Computed values

With HSE06 ΔSCF on r²SCAN+rVV10 geometries, we obtain for an O atom (bonded to H and C, and to 2 Hf of the surface; donating an H bond to O) of intact adsorbed MeOH on clean monoclinic HfO2(001) surface (coverage 0.95 per nm²) (remark: not checked against measurements; the surface is metastable, as it has a lower form; at best metastable, as a reacted form is lower) a chemical shift ΔE_b of the O 1s binding energy relative to O bound to H and C in gaseous methyl alcohol of 0.31 eV.
With r²SCAN ΔSCF, we obtain for As on O's site in α-quartz SiO2 in P3221 (charge -1, atom: O with 2 Si at 1.59 to 1.64 Å, 3.0 Å from the defect) (remark: such values missed their lab check) an O 1s core-level binding energy shift from the defect-free crystal of -1.47 eV, an initial-state term of ΔE_B(O 1s) (defective minus perfect crystal) of -1.25 eV and a final-state contribution to the O 1s core-level shift relative to the perfect crystal of -0.22 eV.
With HSE06 ΔSCF on r²SCAN geometries, we obtain for an O atom (neighbours Ga at 1.77 Å (which has 4 O), Zn at 1.94 Å (4 O), In at 2.15 Å (5 O); 1.8 Å from the defect) at an O vacancy (charge +2; the missing O was bonded to 1 In, 1 Ga and 1 Zn; nearest metals Ga at 2.2 Å, In at 2.3 Å, Zn at 2.3 Å, Zn at 2.7 Å and Zn at 3.2 Å) in a-InGaZnO4 (cooling rate 3 K/ps) (remark: not checked against measurements; a learned potential made the glass; without the cell's charged background, about 0.2 eV higher per unit of positive charge) a ΔE_B(O 1s) with respect to the pristine-film O average of 0.42 eV.
Calculations on an O atom (bonded to 3 Si at 1.77 to 1.81 Å; 4.0 Å from the defect's centre; 4.0 Å into the amorphous SiO2 from the interface) at an O vacancy (charge +2; 3.5 Å into the amorphous SiO2 from the interface) in a stack of HfO2 (monoclinic, (001) orientation) on SiO2 (amorphous) with PBEsol ΔSCF on HSE06 geometries (remark: atoms' shifts narrowly missed their lab check; one small model of the interface; includes a wider rearrangement of the stack; atoms move off their sites; includes this model's interface dipole; not converged with the cell's size) yield a shift in the oxygen 1s binding energy from its average in the interior of the monoclinic HfO2 in the structure without the defect of 4.10 eV and an initial-state O 1s binding-energy shift with respect to the mean peak position inside the monoclinic HfO2 without the defect of 2.87 eV.
With HSE06 ΔSCF on r²SCAN geometries, we obtain for a random atom in amorphous In-Ga-O with In:Ga = 2:1 (defect-free) (remark: not checked against measurements; a learned potential made the glass) a chemical shift of the O 1s binding energy with respect to its average in the defect-free film, averaged over the 3 O atoms bound to 2 In and 1 Ga of -0.32 eV, a chemical shift of the O 1s binding energy with respect to its average in the defect-free film, averaged over the 6 O atoms bound to 2 In and 2 Ga of 0.62 eV and a mean shift in O 1s core-electron binding energy (ΔCEBE) across the 3 sites whose first coordination shell is 4 In, measured from the O average in the defect-free film of -0.36 eV.
With LAK ΔSCF on r²SCAN geometries, we obtain for an O atom (of a hydroxyl; neighbours In at 2.21 Å (which has 5 O), In at 2.25 Å (6 O); H at 0.968 Å; 0.97 Å from the defect) at interstitial H (charge -1; as a hydroxyl; nearest metals In at 2.6 Å, In at 2.6 Å, Zn at 2.7 Å, Zn at 2.8 Å and Zn at 3.0 Å) in amorphous 2:1:2 indium-gallium-zinc oxide (remark: a learned potential made the glass; it may ionize in a larger cell; metals trap two of the electrons, and in HSE06 such forms are almost never as stable as charge +1; includes a lasting rearrangement of the glass; without the cell's charged background, about 0.2 eV higher per unit of positive charge) a ΔE_B(O 1s) with respect to the pristine-film O average of 1.39 eV.
With HSE06 ΔSCF on r²SCAN+rVV10 geometries, we obtain for an O atom (in O2; bonded to O, and to Al of the surface; one of 2 alike) of reacted H2O2 (split into O2 (on Al) and 2 × H (on N)) on clean AlN(10-10) slab (coverage 1.08 per nm²) (remark: not checked against measurements; other products may be lower; less sure, as electrons probably drifted into a level that the hole pulls down) a ΔE_B(O 1s) relative to gas-phase H2O2 (O bonded to H and O) of -5.45 eV.
Calculations on an O atom (bonded to 2 Si at 1.62 to 1.64 Å with an angle of 132°; 5.3 Å from the defect's centre; 1.6 Å into the amorphous SiO2 from the interface) at a regular Si-Si bond with added F (charge 0; spin moment 1 μB; 0.5 Å into the Si from the interface) in a stack of SiO2/Si(001) stack (structure 3) with HSE06 ΔSCF (remark: atoms' shifts narrowly missed their lab check; one small model of the interface; the mean of any spin-split line; the passivant doesn't stay bonded at the defect; the named bond stays whole, and another breaks) yield an O 1s core-level shift with respect to the mean binding energy in the interior of a-SiO2 without the defect of -0.86 eV.